First-principles data

* Mg1 O24 V12 Zn6 in P1: r²SCAN+U field gradient Vzz (Mg) -0.68 ×10²¹ V/m², field gradient's asymmetry (Mg) 0.66, quadrupole coupling size (Mg) 3.25 MHz, highest NQR line (Mg) 0.911 MHz
* RbLiY2O4 in Cmcm: r2SCAN quadrupole coupling size (Li) 0.137 MHz, highest NQR line (Li) 0.071 MHz, field gradient Vzz (Y) 4.27 ×10²¹ V/m², field gradient's asymmetry (Y) 0.07
* C2H2CdClN3 in C2/c: r²SCAN+rVV10 electrons per atom (filled shells, H 1s) 0.7, band centre from the valence band top (filled shells, H 1s) -6.11 eV, electrons per atom (filled shells, Cl 3p) 5.7, band centre from the valence band top (filled shells, Cl 3p) -1.64 eV
* NiCuSb4 in P21/c: r2SCAN nearest neighbours (Ni–Sb) 2.56 Å, nearest neighbours (Cu–Sb) 2.65 Å
* C3H14N2O11S2U in P2/c: r²SCAN + spin-orbit coupling r2SCAN gap with the coupling 2.32 eV
* As1 Pd2 Si1 Sr1 in I4mm: r2SCAN unscreened plasma energy of free electrons 4.59 eV, least unscreened plasma energy over polarisations 3.98 eV, lowest plasmon 13.96 eV, plasmonic quality −ε1/ε2 at 633 nm 0.16, sunlight absorbed by an opaque piece 48 %, daylight through a 10 nm film 46 %
* Cs2 O12 Pa3 Re1 in R-3m: r2SCAN electron effective mass 7.70 m_e
* Na3 Se6 Ti2 V1 in C2/m: r²SCAN shifted to the HSE06 gap calculated onset above band gap 0.22 eV, onset of direct absorption at 10 per μm 1.47 eV, direct absorption at 589 nm 20 per μm, efficiency of an ideal solar cell 0.5 μm thick by direct absorption 24.4 %
* Cl2 Te3 in P2_1/c: r²SCAN+rVV10 mean Bader charge (Te) 0.39 e, mean Bader charge (Cl) -0.58 e
* Ba2 Ca1 O15 Sr2 Ti5 in Pm: r2SCAN bulk over shear modulus 1.98, longitudinal sound speed 6.46 km/s, transverse sound speed 3.55 km/s, mean sound speed 3.95 km/s, Debye temperature 510 K, minimum lattice thermal conductivity 1.4 W/(m K)
* Ag2 Ba7 Rh2 in P-1: r2SCAN resistivity times mean free path along worst axis 71.8 ×10⁻¹⁶ Ω m²
* Al2 Cu2 S1 Se3 in C2: r2SCAN bulk modulus 76 GPa
* Tb7MnBr12 in R-3: r²SCAN+rVV10 formation energy -1.74 eV/atom
* Nb2 O9 Sr4 in P6_3/m: r2SCAN gap slope with pressure 1.6 meV/GPa, calculated gap slope with log volume -0.15 eV, calculated least direct gap slope with log volume -0.74 eV, hydrostatic bulk modulus 90.1 GPa
* Cd1 K2 N12 in C2/m: r2SCAN mean Bader charge (K) 0.88 e, mean Bader charge (Cd) 1.33 e, mean Bader charge (N) -0.26 e
* Fe4 Sc1 Zn8 in I4/mmm: r2SCAN largest spin moment within a sphere 2.63 μB, mean spin splitting in the top 1 eV of filled states 0.095 eV, mean spin splitting in the bottom 1 eV of empty states 0.092 eV, largest spin polarisation of a current 8 %, best other order less best altermagnet 12 meV per magnetic atom
* Cr1 Hf1 Si1 in P4/nmm: r2SCAN quadrupole coupling size (Cr) 2.95 MHz, highest NQR line (Cr) 1.48 MHz, field gradient Vzz (Si) 0.28 ×10²¹ V/m², field gradient's asymmetry (Si) 0.00
* Fe3 Hf4 Ir1 in Pmmm: r2SCAN shear modulus 77.7 GPa, Young's modulus 203 GPa, Poisson ratio 0.30, density 13.9 g/cm³, hydrostatic bulk modulus 172 GPa, universal anisotropy index 0.11
* Dy1 Pd1 Zn1 in P-62m: r2SCAN electrons per atom (filled shells, Dy 5d) 2.3, band centre from the Fermi level (filled shells, Dy 5d) -2.44 eV, electrons per atom (filled shells, Pd 4d) 9.4, band centre from the Fermi level (filled shells, Pd 4d) -3.59 eV, electrons per atom (filled shells, Zn 3d) 10, band centre from the Fermi level (filled shells, Zn 3d) -7.30 eV
* Bi2 Hf3 Mn1 Zr3 in P-62m: r2SCAN resistivity times mean free path along worst axis 166 ×10⁻¹⁶ Ω m²
* Al2 Pt9 Sn1 in P4/mmm: r2SCAN bulk modulus 237 GPa
* As1 C2 S1 Ti4 in P-6m2: r2SCAN shear modulus 125 GPa, Young's modulus 306 GPa, Poisson ratio 0.22, density 5.20 g/cm³, hydrostatic bulk modulus 185 GPa, universal anisotropy index 0.24
* Li3Pu2ZrS6 in C2/m: r2SCAN sizes of spin moments (with spin-orbit coupling, Pu) 4.65 μB, sizes of spin moments (with spin-orbit coupling, Zr) 0.29 μB, net spin moment (with spin-orbit coupling) 10.69 μB per formula unit
* Ca4 In5 Mg1 in P4/mmm: r2SCAN interband ε2 (0.5 eV) 71, interband ε2 (0.75 eV) 33, interband ε2 (1 eV) 25, interband ε2 (1.25 eV) 21, interband ε2 (1.5 eV) 20, interband ε2 (2 eV) 10